DFT results

- bare TiN(100), MoF6 adsorbed on a full inhibitor layer of bis(dimethylamino)dimethylsilane (bound by SiMe2(NMe2)2 → SiC4H12N* + C2H6N*; 1.1 per nm²), less one molecule per cell,, 1.78 nm² cell, gas at 10 Pa: transition-state theory on rev-vdW-DF2//r2SCAN+rVV10 (remark: not checked against measurements; with estimated vibrations) log10 of the equilibrium fractional coverage by the intact molecule, ignoring reactions (400 °C) 0.0
- monoclinic (P21/c) HfO2 with Te on 12.5% of the cation sites, stress-free, one quasi-random Hf28Te4O64 cell: DFT-LDA (remark: not checked against measurements) mean optical permittivity 5.30
- W((CH3)3CN)2(N(CH3)2)2 adsorbed on W(110): r2SCAN+rVV10//rev-vdW-DF2 (remark: the same calculation in rev-vdW-DF2 missed its lab check) adsorption energy (negative if bound) -5.20 eV, formation energy (against W(s), CH4(g), NH3(g) and H2(g)) 6.41 eV
- TiB2 (P6/mmm), H migration by the interstitial mechanism, no tunneling, in the fastest direction, within the (001) plane: PBEsol + harmonic transition-state theory on rescaled r2SCAN geometries and vibrations (remark: not checked against measurements) log10 of the diffusivity in m²/s (100 °C) -14.5, log10 of the diffusivity in m²/s (400 °C) -11.1, log10 of the diffusivity in m²/s (800 °C) -9.5, activation energy of diffusion (Arrhenius slope at 400 °C) 0.56 eV, log10 of the diffusion prefactor D0 in m²/s (400 °C) -6.9
- Si–H bond cleavage in the silicon cluster model Si(SiH3)3-H by OH⁻ in aqueous solution, 3 further explicit waters, etchant at 1 mol/L, associative path: PBE0-D3(BJ)/SMD//B3LYP-D4 (remark: this method missed its lab check) Gibbs energy of the reactant complex relative to the separated reactants (25 °C) 35.2 kJ/mol, Gibbs energy of the first transition state relative to the separated reactants (Si-O forms, 25 °C) 57.1 kJ/mol, Gibbs energy of the intermediate relative to the separated reactants (adduct, 25 °C) 41.3 kJ/mol, Gibbs energy of the second transition state relative to the separated reactants (Si-H breaks and H transfer, 25 °C) 70.6 kJ/mol, Gibbs energy of the product complex relative to the separated reactants (25 °C) -43.1 kJ/mol
- α-cristobalite SiO2(101) with 4.9 single silanols per nm², reaction O-H* + SiMe3(NEt2) → O-SiMe2(NEt2)* + CH4 (first ligand exchange), 1.63 nm² cell: ωB97M-V//r2SCAN+rVV10 (remark: r2SCAN+rVV10 missed its lab check on barriers) activation barrier (from the adsorbed state) 1.94 eV, transition-state energy (relative to the separated reactants) 0.98 eV, reverse barrier (from the adsorbed products) 3.10 eV, overall barrier (largest rise from any state to a later one, desorption included) 1.94 eV
- a-InGaZnO (In:Ga:Zn = 5:1:3), O atom (bonded to 4 In; 2.92 Å from the defect) at an O vacancy holding one H (charge -1; as H on metal; the missing O was bonded to 2 In, 1 Ga and 1 Zn; nearest metals Ga at 2.0 Å, In at 2.2 Å, In at 2.2 Å, Zn at 2.3 Å and In at 3.4 Å): r2SCAN meta-GGA (remark: not checked against measurements; a learned potential made the glass; it may ionize in a larger cell; metals trap two of the electrons, and in HSE06 such forms are almost never as stable as charge +1; without the cell's charged background, about 0.2 eV higher per unit of positive charge; with the core hole its sign may differ) initial-state O 1s binding-energy shift (relative to its element's mean in the defect-free film) -0.28 eV, initial-state O 1s binding-energy shift (relative to the same atom without the defect) -0.05 eV
- single Sc atom on freestanding 1H-WS2 monolayer with two adjacent S column vacancies (four S atoms missing), where it lands: r2SCAN+rVV10 Bader charge of Sc 1.48 e, Hirshfeld moment of Sc 0.10 μB, net spin moment 1 μB, shortest Sc-S distance 2.59 Å, shortest Sc-W distance 2.62 Å
- single Re atom on suspended graphene with a one-ring pore (six C atoms removed) and O substituted at its 6 rim sites: RPBE on r2SCAN+rVV10 geometries (remark: the same calculation in r2SCAN+rVV10 missed its lab check) energy relative to an adatom on the pristine sheet (at the transition state for passing through) 0.45 eV
- hexagonal cobalt (P6_3/mmc), cleavage fracture on a (0001) plane decorated with S_Co substitutional defects, 4.78 S per nm² or 1 per 4 primitive cells of the plane, neutral cell, cut between atomic planes 1.98 Å apart: GGA-PBEsol rigid separation energy (at a rigid opening of 0.25 Å) 0.346 J/m², rigid separation energy (at a rigid opening of 0.45 Å) 0.880 J/m², rigid separation energy (at a rigid opening of 0.5 Å) 1.023 J/m², rigid separation energy (at a rigid opening of 0.65 Å) 1.449 J/m², rigid separation energy (at a rigid opening of 0.9 Å) 2.091 J/m², rigid separation energy (at a rigid opening of 1.4 Å) 2.999 J/m²
- a-InGaZnO (In:Ga:Zn = 2:1:3), O atom (bonded to 3 In and 1 Zn; 3.97 Å from the defect) at interstitial H (charge -1; as a hydroxyl; nearest metals Ga at 2.4 Å, Zn at 2.5 Å, Zn at 2.5 Å, In at 2.5 Å and Zn at 2.6 Å): r2SCAN meta-GGA (remark: such values missed their lab check; a learned potential made the glass; it may ionize in a larger cell; metals trap two of the electrons, and in HSE06 such forms are almost never as stable as charge +1; includes a lasting rearrangement of the glass) quadrupole coupling C_Q of ¹⁷O 1.93 MHz, field-gradient asymmetry η 0.61
- pristine monoclinic HfO2(-111), reaction Hf(acac)4* + 4 H* (on O) → Hf vacancy holding 4 H + Hf(acac)4(g) at a top Hf atom (originally bonded to 6 O), 1.31 nm² cell: rev-vdW-DF2//r2SCAN+rVV10 (remark: not checked against measurements; a state may be metastable; crowded by its periodic images) desorption energy of the etch product 2.85 eV